1. gaseous ZrCl2Br⁻, singlet, anion of: bromodichlorozirconium: ωB97X-D3(BJ) (remark: a ground state's spin is unsure) Zr partial atomic charge (Hirshfeld) 0.01 e, Hirshfeld charge per Cl atom -0.33 e, Br partial atomic charge (Hirshfeld) -0.35 e
2. gaseous Zr(OEt)⁺, triplet, cation of: ethoxozirconium: ωB97X-D3(BJ) Zr partial atomic charge (Hirshfeld) 0.98 e, Hirshfeld charge on the ethoxy ligand 0.02 e, Hirshfeld spin population on the Zr atom 1.98, Hirshfeld ρ_spin(OEt) 0.02
3. gaseous ZrEtCl2, name: dichloro(ethyl)zirconium: ωB97X-D3(BJ) Zr partial atomic charge (Hirshfeld) 0.53 e, Hirshfeld (stockholder) charge of the coordinated ethyl group -0.08 e, Hirshfeld charge per Cl atom -0.23 e, Hirshfeld spin population on the Zr atom 0.88, Hirshfeld spin density on the ethyl group 0.10, Hirshfeld spin density on each chlorine atom 0.01
4. gaseous Zr(NMe2)2(OH)2, name: bis(dimethylamido)dihydroxozirconium: ωB97X-D3(BJ) Zr partial atomic charge (Hirshfeld) 0.76 e, lowest Hirshfeld group charge among the N(CH3)2 ligands -0.16 e, maximum Hirshfeld group charge q(NMe2) of an individual dimethylamido ligand -0.13 e, partial charge per OH ligand by Hirshfeld partitioning -0.23 e
5. gaseous ZrCl4(OH2), name: aquatetrachlorozirconium: ωB97X-D3(BJ) Zr partial atomic charge (Hirshfeld) 0.57 e, algebraically smallest Hirshfeld charge of an individual chlorine atom -0.21 e, highest net charge on an individual chlorine atom from Hirshfeld population analysis -0.18 e, Hirshfeld charge on the aqua ligand 0.21 e
6. gaseous ZrCpBr2⁻, triplet, anion of: dibromo(cyclopentadienyl)zirconium: ωB97X-D3(BJ) (remark: a ground state's spin is unsure) Zr partial atomic charge (Hirshfeld) 0.18 e, Hirshfeld charge on the Cp ligand -0.39 e, Hirshfeld charge per Br atom -0.40 e, Hirshfeld spin population on the Zr atom 1.49, integrated spin density on the cyclopentadienyl moiety (Hirshfeld partitioning) 0.38, Hirshfeld spin density on each bromine atom 0.07
7. gaseous ZrF2(NMe2)2, name: bis(dimethylamido)difluorozirconium: ωB97X-D3(BJ) Zr partial atomic charge (Hirshfeld) 0.80 e, Hirshfeld charge per F atom -0.30 e, lowest Hirshfeld group charge among the N(CH3)2 ligands -0.11 e, maximum Hirshfeld group charge q(NMe2) of an individual dimethylamido ligand -0.08 e
8. gaseous ZrO(OH), name: hydroxooxozirconium: ωB97X-D3(BJ) Zr partial atomic charge (Hirshfeld) 0.69 e, Hirshfeld charge of the monatomic O ligand on the Zr center -0.48 e, sum of Hirshfeld atomic charges over the OH ligand -0.21 e, Hirshfeld spin population on the Zr atom 0.99, Hirshfeld spin population of the monatomic O ligand on the central Zr 0.00, sum of Hirshfeld spin populations on O and H of the hydroxo ligand 0.01
9. gaseous ZrEtCl3, name: trichloro(ethyl)zirconium: ωB97X-D3(BJ) Zr partial atomic charge (Hirshfeld) 0.65 e, Hirshfeld (stockholder) charge of the coordinated ethyl group -0.11 e, Hirshfeld charge per Cl atom -0.18 e
10. gaseous ZrMeF⁻, doublet, anion of: fluoro(methyl)zirconium: ωB97X-D3(BJ) Zr partial atomic charge (Hirshfeld) -0.24 e, total Hirshfeld charge of the methyl group -0.40 e, F partial atomic charge (Hirshfeld) -0.35 e, Hirshfeld spin population on the Zr atom 0.98, Hirshfeld spin population of the methyl group 0.01, Hirshfeld spin population on the F atom 0.01
11. gaseous ZrOI2, name: diiodooxozirconium: ωB97X-D3(BJ) Zr partial atomic charge (Hirshfeld) 0.76 e, O partial atomic charge (Hirshfeld) -0.43 e, Hirshfeld charge per I atom -0.16 e
12. gaseous ZrF4(CO)⁺, doublet, in loosely held pieces, cation of: carbonyltetrafluorozirconium: ωB97X-D3(BJ) (remark: DFT may falsely share the charge between the ion's pieces) Zr partial atomic charge (Hirshfeld) 1.23 e, algebraically smallest Hirshfeld charge of an individual fluorine atom -0.20 e, highest net charge on an individual fluorine atom from Hirshfeld population analysis -0.03 e, Hirshfeld spin population on the Zr atom 0.02, minimum Hirshfeld spin population on any F atom 0.00, highest fluorine atomic spin population (Hirshfeld) 0.23
13. gaseous Zr(OMe)3⁺, singlet, cation of: trimethoxozirconium: ωB97X-D3(BJ) Zr partial atomic charge (Hirshfeld) 1.21 e, partial charge on each coordinated methoxy group in the Hirshfeld scheme -0.07 e
14. gaseous ZrCl(OMe), name: chloro(methoxo)zirconium: ωB97X-D3(BJ) (remark: a ground state's spin is unsure) Zr partial atomic charge (Hirshfeld) 0.48 e, Cl partial atomic charge (Hirshfeld) -0.28 e, q_Hirshfeld(OMe) -0.20 e, Hirshfeld spin population on the Zr atom 1.93, Hirshfeld spin population on the Cl atom 0.04, Hirshfeld spin on the OMe ligand 0.03
15. gaseous ZrF4(PH3)⁻, doublet, anion of: tetrafluoro(phosphine)zirconium: ωB97X-D3(BJ) Zr partial atomic charge (Hirshfeld) 0.52 e, Hirshfeld charge per F atom -0.35 e, phosphine ligand charge (Hirshfeld) -0.11 e, Hirshfeld spin population on the Zr atom 0.51, minimum Hirshfeld spin population on any F atom 0.01, highest fluorine atomic spin population (Hirshfeld) 0.04
16. gaseous ZrMeCl3, name: trichloro(methyl)zirconium: ωB97X-D3(BJ) Zr partial atomic charge (Hirshfeld) 0.66 e, total Hirshfeld charge of the methyl group -0.13 e, Hirshfeld charge per Cl atom -0.18 e
17. gaseous ZrCl3(OCH2CF3)⁺, doublet, rearranged, cation of: trichloro(2,2,2-trifluoroethoxo)zirconium: ωB97X-D3(BJ) Zr partial atomic charge (Hirshfeld) 0.77 e, algebraically smallest Hirshfeld charge of an individual chlorine atom -0.08 e, highest net charge on an individual chlorine atom from Hirshfeld population analysis 0.08 e, Hirshfeld spin population on the Zr atom 0.00, minimum Hirshfeld spin population on any Cl atom 0.00, highest chlorine atomic spin population (Hirshfeld) 0.51
18. gaseous ZrBr3⁺, singlet, cation of: zirconium tribromide: ωB97X-D3(BJ) Zr partial atomic charge (Hirshfeld) 0.90 e, Hirshfeld charge per Br atom 0.03 e
19. gaseous ZrCl3(OEt)⁺, doublet, cation of: trichloro(ethoxo)zirconium: ωB97X-D3(BJ) Zr partial atomic charge (Hirshfeld) 0.79 e, Hirshfeld charge per Cl atom -0.08 e, Hirshfeld charge on the ethoxy ligand 0.44 e, Hirshfeld spin population on the Zr atom 0.01, Hirshfeld spin density on each chlorine atom 0.00, Hirshfeld ρ_spin(OEt) 0.95
20. gaseous ZrCl3(NHtBu)⁻, doublet, anion of: (tert-butylamido)trichlorozirconium: ωB97X-D3(BJ) Zr partial atomic charge (Hirshfeld) 0.38 e, Hirshfeld charge per Cl atom -0.36 e, Hirshfeld charge on the tert-butylamido ligand -0.29 e, Hirshfeld spin population on the Zr atom 0.82, minimum Hirshfeld spin population on any Cl atom 0.04, highest chlorine atomic spin population (Hirshfeld) 0.05
21. gaseous Zr(NMe2)(OH)⁺, doublet, cation of: (dimethylamido)(hydroxo)zirconium: ωB97X-D3(BJ) Zr partial atomic charge (Hirshfeld) 0.96 e, Hirshfeld charge of the dimethylamido group 0.14 e, sum of Hirshfeld atomic charges over the OH ligand -0.10 e, Hirshfeld spin population on the Zr atom 0.97, spin population (Hirshfeld) on N(CH3)2 0.01, sum of Hirshfeld spin populations on O and H of the hydroxo ligand 0.01
22. gaseous Zr(NMe2)2⁻, doublet, anion of: bis(dimethylamido)zirconium: ωB97X-D3(BJ) Zr partial atomic charge (Hirshfeld) -0.21 e, Hirshfeld charge on each NMe2 ligand -0.40 e, Hirshfeld spin population on the Zr atom 0.98, ρ_spin(Hirshfeld) per NMe₂ ligand 0.01
23. gaseous Zr(NCO)(OMe)3⁺, doublet, cation of: (isocyanato)trimethoxozirconium: ωB97X-D3(BJ) Zr partial atomic charge (Hirshfeld) 0.99 e, Hirshfeld charge on the isocyanato ligand -0.21 e, lowest net charge (Hirshfeld) on an individual methoxido ligand -0.07 e, highest charge on one methoxido ligand from Hirshfeld population analysis 0.37 e, Hirshfeld spin population on the Zr atom 0.01, Hirshfeld spin population on the isocyanato ligand 0.00
24. gaseous ZrCl4(OMe2)⁺, doublet, cation of: tetrachloro(dimethyl ether)zirconium: ωB97X-D3(BJ) Zr partial atomic charge (Hirshfeld) 0.65 e, algebraically smallest Hirshfeld charge of an individual chlorine atom -0.08 e, highest net charge on an individual chlorine atom from Hirshfeld population analysis 0.07 e, Hirshfeld charge on the dimethyl ether ligand 0.43 e, Hirshfeld spin population on the Zr atom 0.01, minimum Hirshfeld spin population on any Cl atom 0.00
25. gaseous ZrF3(OH)⁻, doublet, anion of: trifluoro(hydroxo)zirconium: ωB97X-D3(BJ) Zr partial atomic charge (Hirshfeld) 0.44 e, Hirshfeld charge per F atom -0.38 e, sum of Hirshfeld atomic charges over the OH ligand -0.33 e, Hirshfeld spin population on the Zr atom 0.90, Hirshfeld spin density on each fluorine atom 0.03, sum of Hirshfeld spin populations on O and H of the hydroxo ligand 0.04
26. gaseous ZrH⁻, triplet, anion of: zirconium monohydride: ωB97X-D3(BJ) Zr partial atomic charge (Hirshfeld) -0.71 e, H partial atomic charge (Hirshfeld) -0.29 e, Hirshfeld spin population on the Zr atom 1.98, Hirshfeld spin population on the H atom 0.02
27. gaseous ZrClI⁻, doublet, anion of: chloroiodozirconium: ωB97X-D3(BJ) (remark: a ground state's spin is unsure) Zr partial atomic charge (Hirshfeld) -0.25 e, Cl partial atomic charge (Hirshfeld) -0.37 e, I partial atomic charge (Hirshfeld) -0.38 e, Hirshfeld spin population on the Zr atom 0.99, Hirshfeld spin population on the Cl atom 0.01, Hirshfeld spin population on the I atom 0.01
28. gaseous ZrF4(PMe3)⁺, doublet, cation of: tetrafluoro(trimethylphosphine)zirconium: ωB97X-D3(BJ) Zr partial atomic charge (Hirshfeld) 1.03 e, algebraically smallest Hirshfeld charge of an individual fluorine atom -0.25 e, highest net charge on an individual fluorine atom from Hirshfeld population analysis -0.24 e, Hirshfeld charge on the trimethylphosphine ligand 0.97 e, Hirshfeld spin population on the Zr atom 0.05, minimum Hirshfeld spin population on any F atom 0.00
29. gaseous Zr(MeCp)Me(OMe), name: methoxo(methyl)(methylcyclopentadienyl)zirconium: ωB97X-D3(BJ) Zr partial atomic charge (Hirshfeld) 0.52 e, total Hirshfeld charge of the CH₃C₅H₄ fragment -0.05 e, total Hirshfeld charge of the methyl group -0.25 e, q_Hirshfeld(OMe) -0.22 e, Hirshfeld spin population on the Zr atom 0.85, sum of Hirshfeld atomic spin populations over the methylcyclopentadienyl (MeCp) ligand 0.12
30. gaseous Zr(OiPr)2⁺, doublet, cation of: diisopropoxozirconium: ωB97X-D3(BJ) Zr partial atomic charge (Hirshfeld) 1.01 e, Hirshfeld charge on each isopropoxo ligand -0.01 e, Hirshfeld spin population on the Zr atom 0.97, Hirshfeld spin population on each isopropoxo ligand 0.01
31. gaseous ZrEt⁺, triplet, rearranged, cation of: ethylzirconium: ωB97X-D3(BJ) Zr partial atomic charge (Hirshfeld) 0.90 e, Hirshfeld spin population on the Zr atom 1.91
32. gaseous ZrCl(NH2), name: amidochlorozirconium: ωB97X-D3(BJ) (remark: a ground state's spin is unsure) Zr partial atomic charge (Hirshfeld) 0.44 e, Cl partial atomic charge (Hirshfeld) -0.27 e, Hirshfeld charge on the NH2 ligand -0.17 e, Hirshfeld spin population on the Zr atom 1.93, Hirshfeld spin population on the Cl atom 0.04, Hirshfeld ρ_spin(NH2) 0.03